Simulation summary

## reaction Ti(N(CH3)2)2Cl2* → Ti(CH3NCH2)(N(CH3)2)Cl2* + H* on Al-terminated Al3Ti(110) precovered with 5.0 C2H5 per nm², 1.4 nm² of surface per periodic cell
RPBE//rev-vdW-DF2 results
remark: the barrier may be too high, as the path starts above the reactants' lowest state; the program warned about an electronic state; the layer rearranges into a higher form than its reference, and a lower one may exist; the reactant is unbound in this method, so this means little
barrier height from the adsorbed reactant to the transition state: 2.79 eV

## the reaction BBr2* → BBr* + Br* on W(110)
optB88-vdW//rev-vdW-DF2 results
remark: the same calculation in rev-vdW-DF2 missed its lab check
barrier height from the adsorbed reactant to the transition state: 0.00 eV

## the reaction HfH(NH2)CpCl* → Hf(NH2)CpCl* + H* on Hf/N-terminated HfN(100)
optB88-vdW//rev-vdW-DF2 results
remark: the same calculation in rev-vdW-DF2 missed its lab check
barrier height from the adsorbed reactant to the transition state: 0.97 eV

## on Rh(111), the step BH2OC(CH3)(CHC(CH3)(O))(a) → acac(a) + BH2(a), acac: acetylacetonate
r²SCAN+rVV10//rev-vdW-DF2 results
remark: the same calculation in rev-vdW-DF2 missed its lab check; a lower, chelated state may have been missed; the slab's lower magnetic state isn't used
barrier height from the adsorbed reactant to the transition state: 0.59 eV

## reaction Si2Cl6* → 2 SiCl3* on Si-terminated tetragonal MoSi2(112) precovered with 1.8 C6H6 per nm², 1.65 nm² of surface per periodic cell
r²SCAN+rVV10//rev-vdW-DF2 results
remark: the same calculation in rev-vdW-DF2 missed its lab check on clean surfaces' barriers; only an estimate, as no saddle converged; further bonds break past the saddle
barrier height from the adsorbed reactant to the transition state: 1.37 eV
apparent activation energy relative to the gas-phase reactant: 0.63 eV

## Ni–CH3CH(CH3)NCHCHNC(CH3)CH3 bond cleavage in adsorbed Ni(CH3CH(CH3)NCHCHNC(CH3)CH3) on Ni(111), with both fragments staying adsorbed
rev-vdW-DF2 results
remark: this method missed its lab check; DFT didn't follow the whole path
barrier height from the adsorbed reactant to the transition state: 0.75 eV

## dissociation of adsorbed N(CH3)2 into adsorbed CH3N and CH3 on the Al-terminated (110) surface of D0₂₃ ZrAl3
r²SCAN+rVV10//rev-vdW-DF2 results
remark: the same calculation in rev-vdW-DF2 missed its lab check
barrier height from the adsorbed reactant to the transition state: 2.31 eV

## bond scission in Ti(C6H6)2* giving Ti(C6H6)* and C6H6* on C49-TiSi2(021) terminated by Si atoms (lattice constants a < c < b)
RPBE//rev-vdW-DF2 results
remark: the path may rise further; only an estimate, as no saddle converged; the reactant is unbound in this method, so this means little
barrier height from the adsorbed reactant to the transition state: 0.31 eV